Computed values

1. Ga1 N1 Ti6, (11-20)-oriented slab, around 12 Å in thickness, indices relative to the ordered structure's axes: optB88-vdW electron work function 3.82 eV